DFT results

SrCuBi [P-6m2], (11-20) surface, 13.6 Å film; PBEsol; surface energy σ: 0.78 J m-2
YAgAl(11-20) surface [P-6m2], 9.1 Å thick film; PBEsol (remark: doubtful: the cells may differ in a second way, such as a distortion that only some of them made, so their differences needn't come from the stated change); electron work function: 3.93 eV
Li4Si2TeSe4S [Cm]; PET-OMat-S+D3(BJ) (machine-learned potential); E_form: -0.86 eV per atom
L12 Ni3Sn [Pm-3m], V substituting for Sn, 1 in 8; HSE06; electronic DOS in a window of about ±0.4 eV centered on the Fermi energy: 0.316 states/eV per atom
La4Pt [I4/m], neutral point defect H_i, 25-atom supercell, referenced to the pure elements; PBEsol; formation energy: -0.72 eV
WPtAl [I-4m2]; r2SCAN+D3(BJ)-ATM; electronic DOS in a window of about ±0.4 eV centered on the Fermi energy: 0.443 states/eV per atom
RhPdNiAl(110) surface [F-43m], 6.3 Å thick film; TM; magnetic moment: 0.29 Bohr magnetons per atom
Hf3FeRh2 [P4/mmm]; r²SCAN; E_form: -0.67 eV per atom